| compound | symmetry | method | result |
|---|---|---|---|
| orthorhombic Y4Bi3P | Cmmm | r2SCAN+rVV10 | Y 4d partial density of states at the Fermi level per eV per Y atom 0.16; Bi 6s partial density of states at the Fermi level per eV per Bi atom 0.001; Bi 6p partial density of states at the Fermi level per eV per Bi atom 0.11; P 3p partial density of states at the Fermi level per eV per P atom 0.055 |
| trigonal SbP2O6F2 | P-3 | r2SCAN+rVV10 shifted to the HSE06 gap | computed absorption onset relative to the band gap 0.09 eV; direct absorption onset at α = 10 μm⁻¹ 1.47 eV; 589 nm absorption coefficient due to k-conserving transitions 0.00 per μm; ideal solar cell efficiency η (thickness L = 0.5 μm, direct absorption) 2.6 % |